Computed values

Formula	Case	Functional	Remark	Result
diffusion of the pair of substitutional As and a vacancy on Si sites along the Σ13 (510)[001] symmetric tilt grain boundary in diamond-cubic Si	q = 0	r2SCAN	not checked against measurements; a lower path may exist	migration barrier (along [1-50]) 2.63 eV; migration barrier in the easiest direction minus the bulk's 1.49 eV; migration barrier in the easiest direction minus the bulk's, plus the segregation energy 0.13 eV
single Ti adatom on the Si-terminated (010) surface of C49-TiSi2	most stable termination, unreconstructed	r2SCAN	this method missed its lab check on pure metals' adatoms; its lowest form is Si vacancy plus Ti on Si's site plus 2 × Si adatom; a lower path may exist; this ideal face wouldn't be stable in equilibrium	migration barrier (along [100]) 0.86 eV; activation energy of diffusion, formation plus migration (along [100], stoichiometric crystal at 300 °C) 1.60 eV; saddle-point energy relative to the unreconstructed defect (along [100]) 0.17 eV; migration barrier (across [100]) 0.91 eV; activation energy of diffusion, formation plus migration (across [100], stoichiometric crystal at 300 °C) 1.65 eV; migration barrier counted from the lowest metastable state on its path (across [100]) 0.83 eV